Computed values

compound & case & method & remark & harmonic wavenumber [cm-1] & harmonic wavenumber with D in place of H [cm-1] \\
\hline
Si(001)-(2×1) surface terminated with hydrogen except at the reaction site & band of the Ge-Si stretch of SiH3 bonded to Ge (one mode per cell) at the reacting site after the step SiH4(g) → SiH3* + H* (at the two atoms of one dimer (bare Ge and bare Ge)), supercell cross-section 2.4 nm² & r2SCAN+rVV10 & the product may have lower forms & 353 & 339 \\
amorphous SiO$_{2}$ surface carrying 4.1 × 10¹⁴ OH/cm² & band of the bend of OH bonded to Si (the highest in wavenumber of 3 such; one mode per cell) at the reacting site before the step O-H* + Si(nPr)(OMe)3 → O-Si(nPr)(OMe)2* + MeOH, supercell cross-section 1.5 nm² & r2SCAN+rVV10 & such values missed their lab check in r2SCAN+rVV10; one small patch, and a learned potential made the glass & 1119 & 851 \\